Calculated properties

formula & symmetry & theory & electron effective mass [mₑ] \\
\hline
GeSi$_5$N$_8$ & I$\bar{4}$ & DFT-r2SCAN & 0.67 \\